CuAg in P4/nmm, #129; PBEsol; computed E_gap: 0.00 eV
HfSSe in P3m1, #156, sheet, 3 monolayers; r2SCAN; computed E_gap: 0.90 eV
Bi3SbSe3Te3 in Pm, #6, sheet, 1 monolayer; HSE06; computed E_gap: 0.92 eV
Zn2AsI in P3m1, #156, (11-20) surface plane, 6.2 Å thin film; HSE06@PBE; computed E_gap: 2.53 eV